{"compound": "LaAl", "space_group": "Cmcm", "method": "r²SCAN", "formation energy [eV per atom]": -0.47}
{"compound": "CuScS2", "space_group": "P3m1", "method": "PBE", "formation energy [eV per atom]": -1.30}
{"compound": "chromium(III) fluoride (CrF3)", "space_group": "R-3c", "method": "PBE", "formation energy [eV per atom]": -2.65, "experimental value": "formation enthalpy = -265.2 kcal/mol (298 K)"}
{"compound": "MoAl5BC3", "space_group": "P3m1", "method": "r²SCAN", "formation energy [eV per atom]": -0.12}
{"compound": "Ba3Pb3V4O16", "space_group": "P1", "method": "r²SCAN", "formation energy [eV per atom]": -2.60}
{"compound": "Hf2ZrO6", "space_group": "Pmn2_1", "method": "r²SCAN", "formation energy [eV per atom]": -3.75}
{"compound": "Na2VBr4", "space_group": "Cmmm", "method": "r2SCAN+U", "formation energy [eV per atom]": -1.54}
{"compound": "AgScSe2", "space_group": "Pnma", "method": "r2SCAN+rVV10", "formation energy [eV per atom]": -1.26}
{"compound": "dittmarite-type KMnPO4·H2O", "method": "r2SCAN+U+rVV10", "formation energy [eV per atom]": -2.07}
{"compound": "MnCoSn4", "space_group": "I422", "method": "r²SCAN", "formation energy [eV per atom]": 0.06}
{"compound": "Ca6CuPb2P", "space_group": "P2_1/c", "method": "PBE", "formation energy [eV per atom]": -0.55}
{"compound": "BaLaBiMnO6", "space_group": "P2_1", "method": "r2SCAN+U", "formation energy [eV per atom]": -2.51}
{"compound": "NiAs2O4", "space_group": "P4_2/mbc", "method": "r²SCAN", "formation energy [eV per atom]": -1.27}
{"compound": "EuPtGe3", "space_group": "I4mm", "method": "PBE", "formation energy [eV per atom]": -0.67}
{"compound": "Ni2BeH", "space_group": "I-4m2", "method": "PBE", "formation energy [eV per atom]": -0.21}
{"compound": "Sr3LaP3", "space_group": "Cc", "method": "r²SCAN", "formation energy [eV per atom]": -1.45}
{"compound": "Mn5Ir4Pd", "space_group": "P4/mmm", "method": "PBE", "formation energy [eV per atom]": -0.30}
{"compound": "Zr2AlSi2", "space_group": "P4/mbm", "method": "PBE", "formation energy [eV per atom]": -0.66}
{"compound": "FeCrO4", "space_group": "P2/c", "method": "r2SCAN+U", "formation energy [eV per atom]": -1.56}
{"compound": "Ti4Ru", "space_group": "I4/m", "method": "r²SCAN", "formation energy [eV per atom]": -0.33}
{"compound": "Tl4TeO3", "space_group": "P-1", "method": "r2SCAN+rVV10", "formation energy [eV per atom]": -0.80}
{"compound": "Cs2HgSn", "space_group": "Cmcm", "method": "PBE", "formation energy [eV per atom]": -0.28}
{"compound": "LiMg2ReN4", "space_group": "Pmn2_1", "method": "PBE", "formation energy [eV per atom]": -0.67}
{"compound": "Y3N2Br3", "space_group": "C2/m", "method": "HSE06", "formation energy [eV per atom]": -1.93}
{"compound": "sodium dihydrogen phosphide (NaPH2)", "space_group": "Fddd", "method": "r²SCAN", "formation energy [eV per atom]": -0.25}
{"compound": "lithium molybdate (Li2MoO4)", "space_group": "I-42m", "method": "PBE", "formation energy [eV per atom]": -2.15, "experimental value": "Li2MoO4 (R-3): formation enthalpy = -363.36 kcal/mol (298 K)"}
{"compound": "TaSi2PN6", "space_group": "P-1", "method": "r²SCAN", "formation energy [eV per atom]": -0.94}
{"compound": "RbTe", "space_group": "P-62m", "method": "PBE", "formation energy [eV per atom]": -0.85}
{"compound": "CdSi2S5", "space_group": "C2", "method": "HSEsol", "formation energy [eV per atom]": -0.66}
{"compound": "AlB2-type LuB2", "space_group": "P6/mmm", "system": "no spin", "method": "r²SCAN", "formation energy [eV per atom]": -0.77}
{"compound": "LiAgGa2S4", "space_group": "I-4", "method": "HSEsol", "formation energy [eV per atom]": -0.91}
{"compound": "GdYFe4", "space_group": "R-3m", "method": "r²SCAN", "formation energy [eV per atom]": 0.02}